Simulation summary

formula; space group; case; functional; result
SnMo3SiN5; P-1; -; r²SCAN+rVV10; "crystallographic density Dx 6.80 g/cm3; formation energy with respect to competing phases 70 meV per atom; cohesive energy (E_coh) 5.73 eV/atom; total density of states (TDOS) at EF 0.18 per eV per atom"
PbCdO2(OH)2; P21/c; -; r²SCAN+rVV10; bulk modulus 123 GPa
Fe2RuPd; Fm-3m; double counting: fixed, bands: r2scan, kelvin: 600; r²SCAN+DMFT at 600 K with a fixed double counting; "minimum of the magnetic-ion character at the VBM and at the CBM (DMFT, 0 if gapless or if the gap is set by a wide band) 0.00 %; average long-lived magnetic moment of the Fe atoms from DMFT 2.57 μB"
SrZn2MoN4; P3121; -; DFT-r2SCAN; "crystallographic density Dx 5.65 g/cm3; formation energy with respect to competing phases -22 meV per atom; cohesive energy (E_coh) 4.33 eV/atom"